At the SevenNet-l3i5 (machine-learned potential) level, Zr2NiGeSi in C2/m shows a formation energy of -0.91 eV/atom.
According to MS0, Zr2Pt2Te2SSe5 in Pm (remark: doubtful: it includes the strain energy of another functional's geometry) has a formation energy of -0.84 eV/atom.
At the r2SCAN meta-GGA level, Ca3Mg2In2 intermetallic in Immm shows a formation energy of -0.35 eV/atom.
At the HSE06 hybrid DFT level, the tantalum cobalt germanide TaCo6Ge6 in P6/mmm (remark: doubtful: it includes the strain energy of another functional's geometry) shows a formation energy of 0.03 eV/atom.